{"formula": "CaPb2Te3(010)", "sg": "Immm", "case": "d_slab = 6.4 Å", "xc": "LDA", "IP [eV]": 4.88}
{"formula": "LiMnO2", "sg": "Fddd", "case": "Cd_Li, substitution level 1/8", "xc": "HSEsol", "computed maximum gap around the Fermi energy [eV]": 1.749, "computed energy gap between occupied and unoccupied states [eV]": 1.749, "total spin magnetic moment of the cell [μ_B]": 1, "maximum local spin moment [μ_B]": 4.343}
{"formula": "BaSnBi2(001)", "sg": "Cmcm", "case": "d_slab = 9.0 Å", "xc": "HSE06", "N(E) within ~0.2 eV of EF [states/eV per atom]": 0.266}
{"formula": "IrCuAl2", "sg": "Cmme", "xc": "LAK", "N(E) within ~0.4 eV of EF [states/eV per atom]": 0.078}
{"formula": "MgAu8Al2", "sg": "C2/m", "xc": "WC", "N(E) within ~0.4 eV of EF [states/eV per atom]": 0.239}
{"formula": "In6P2As3Sb", "sg": "P-4m2", "case": "In_As^0 (site 2 of 2), 24 atoms per supercell, pure elements as reference", "xc": "PBEsol", "formation enthalpy [eV]": 2.08}
{"formula": "SrCaSSe", "sg": "R3m", "case": "neutral Se vacancy, 28-atom cell", "xc": "r²SCAN+D3(BJ)-ATM", "computed maximum gap around the Fermi energy [eV]": 2.197, "computed energy gap between occupied and unoccupied states [eV]": 0.321}
{"formula": "AgAlSTe", "sg": "Cc", "xc": "HSE06", "computed VBM–CBM gap [eV]": 2.43}